Simulation summary

WTiV2O8 (Pm), +1.8% shear strain between [010] and [001] by RPBE -> DOS near EF (about ±0.4 eV) 0.370 states/eV per atom, electron spin polarization in an energy window around EF 75.05 %, maximum spin magnetic moment on a single atom 1.552 μ_B